Calculated properties

Formula	Method	Interface energy [J/m²]
WSi2/Si(110) contact, with Au segregation	DFT (r2SCAN)	1.59
ScCo/4H-SiC(0001) contact	DFT (r2SCAN)	1.54
ZrSi2/In2AsP(001) contact	DFT (r2SCAN)	-0.08
RhSi/Si(111) contact, with Te segregation	DFT (r2SCAN)	1.11
Ir2Si/Si(111) contact	DFT (r2SCAN)	0.05
RuAl on InGaAs2(001)	DFT (r2SCAN)	1.20
MoSi2/4H-SiC(0001) contact	DFT (r2SCAN)	2.50
Er5Si3 on Si(001), with segregated As	DFT (r2SCAN)	0.11